Simulation summary

We ran ωB97X-D3(BJ) on the gas-phase ligand exchange Rh(hfac)(CO)2 + Zn(C2H5)2 → Rh(C2H5)(CO)2 + Zn(C2H5)(hfac) (hfac: hexafluoroacetylacetonate) and found that its Rh-C distance (new bond, first product) is 2.05 angstrom, its Mayer bond order (MBO) of the newly formed Rh–C bond in the first product is 0.75, its Hirshfeld charge of Rh in the first product is 0.14 e, its r(Zn–O) for the bond formed in the second product is 1.98 angstrom, its Mayer bond order of the new Zn-O bond in the second product is 0.92 and its charge on the zinc centre in the second product by Hirshfeld partitioning is 0.54 e.